DFT results

Calculations on NbOBr$_{2}$ in Cm (gap: HSE06, wavelength: 589, thickness: 500) with r2SCAN with independent particles and HSE06's gap, at 589 nm yield an index of refraction at 589 nm of 2.65 and a birefringence Δn at 589 nm of 0.636.